With B2GP-PLYP-D3(BJ)//ωB97X-D3(BJ), we obtain for the gas-phase dissociation Cu(acac)(thf) → Cu(acac) + THF (acac: acetylacetonato, thf: tetrahydrofuran) (remark: not checked against measurements) a bond dissociation energy at 0 K of 0.95 eV.

With DD-RSH-CAM, we obtain for substitutional Fe on the Al site in cubic AlGa3P4 (P-43m, cubic) (alloy with an ordered atomic arrangement) (remark: this method missed its lab check on levels) an emission width at 300 K (electron capture at charge 0) of 0.21 eV.

With HSE06 on r2SCAN geometries, we obtain for a Zn atom (bonded to 4 O; 2.87 Å from the defect) at an O vacancy holding two H (charge 0; as two H on metals; the missing O was bonded to 3 In and 1 Zn; nearest metals In at 2.0 Å, In at 2.1 Å, Zn at 2.5 Å, In at 2.6 Å and Zn at 3.2 Å) in amorphous In-Ga-Zn oxide (In:Ga:Zn = 2:1:3) (remark: such values missed their lab check; a learned potential made the glass; the sign means little, as η is near 1) a quadrupole coupling C_Q of ⁶⁷Zn of 25.9 MHz.

Calculations on Hg on Ti's site in rutile TiO2 (P42/mnm) (net spin 1 μB at charge -1 and 0 μB at charge -2) with HSE06 (remark: one charge is never the lowest (negative U); depends on the cell's size; such values missed their lab check) yield an emission width at 0 K (electron capture at charge -1) of 0.49 eV.